Computed values

compound & symmetry & system & functional & remark & result \\
\hline
amorphous 1:1:2 indium-gallium-zinc oxide & - & O atom (bonded to 1 In and 2 Ga; 3.57 Å from the defect) at an O vacancy with one H 2.4 Å away (charge -1; as H on metal; the missing O was bonded to 1 In, 1 Ga and 2 Zn; the metals nearest to the vacant site are Zn at 1.5 Å, Zn at 1.6 Å, In at 2.0 Å, Ga at 3.0 Å and Ga at 3.6 Å) & r²SCAN & such values missed their lab check; a learned potential made the glass; it may ionize in a larger cell; metals trap two of the electrons, and in HSE06 such forms are almost never as stable as charge +1; includes a lasting rearrangement of the glass & ¹⁷O quadrupolar coupling constant C_Q 4.08 MHz; quadrupole asymmetry parameter η 0.84 \\
m-HfO$_2$ & - & In$_{\mathrm{Hf}}$-Zr$_{\mathrm{Hf}}$, charge 0, spin 1/2, about C1 symmetry, nucleus: Zr with 7 O at 2.02 to 2.27 Å, part of the defect, 3.87 Å from the atom with the most spin & r²SCAN on HSE06 geometries & the isotropic part lacks core polarization; in a test radical the isotropic part was over 25% off the all-electron value & Zr-91 spin-dipolar hyperfine constant A$_{dip}$ (A∥ = A$_{iso}$ + 2A_dip) -0.07 MHz \\
Ti2AlC & P63/mmc & Ge migration by the interstitial mechanism & optB86b-vdW on r²SCAN geometries & not checked against measurements & E$_m$ in the (001) plane 0.17 eV; E$_m$ (3D), upper bound 7.32 eV; transition-state solution energy of Ge, highest saddle, vs. elemental bulk Ge 0.31 eV \\
distorted cubic TaN(100) without adsorbates & - & surface Ta atom (bonded to 4 N, and to Cl of the adsorbate; 0.1 Å above the adsorbate-free surface's top heavy atom) beside reacted SiCl2 (split into ClSi (on N and Ta) and Cl (on Ta)), coverage 0.65 per nm² & RPBE ΔSCF on r²SCAN+rVV10 geometries & its lab check passed, but had no case like this; the thin slab distorts; the surface is metastable, as it has a lower form; includes a rearrangement of the slab; the slab is probably too thin, so it may be 0.4 eV off; its calibration, in a metal, may not carry over; other products may be lower & BE(Ta 4f7/2) relative to the Fermi edge with single-line experimental calibration 23.89 eV \\